PBEsol at r2SCAN's lattice run on CuAu-I ordered In₀.₅Ga₀.₅As (P4̄m2, tetragonal), Si at the In position next to H in an interstitial position, ordered model with (001) planes alternately In and Ga (mostly random in practice), defect charge 0, symmetry Cs finished: H–Si bond length at the defect (64-site supercell, single k-point) = 1.547 Å